| Compound | Case | Method | Remark | Result |
|---|---|---|---|---|
| hydroxylated monoclinic HfO2(-111), with 2.3 terminal OH and 2.3 bridging OH per nm² | reaction O-H* + MoCl5 → O-MoCl4* + HCl (first ligand exchange), 1.31 nm² cell | rev-vdW-DF2//r2SCAN+rVV10 | not checked against measurements | ΔE_rxn from the separated reactants to the separated products -1.88 eV; energy of reaction from isolated reactants to adsorbed products, before any product desorbs -2.43 eV; desorption energy E_des (gaseous product) 0.55 eV |
| α-cristobalite SiO2(101) slab bearing 4.9 single silanols (≡Si-OH) per square nanometer of surface | band of the O-H stretch of OH bonded to Hf (the highest in wavenumber of 3 such; one mode per cell) at the reacting site before the step Hf-O-H* + Zr(NMe2)4 → Hf-O-Zr(NMe2)3* + HNMe2 (earlier: HfCl4 binds at O-H and loses Cl as HCl, then H2O replaces the grafted group's Cl with OH, releasing HCl (three times)), supercell cross-section 1.6 nm² | GGA-PBEsol | not checked against measurements; rough, from few k-points | infrared band strength per cell, summed over the two in-plane axes 76 km/mol |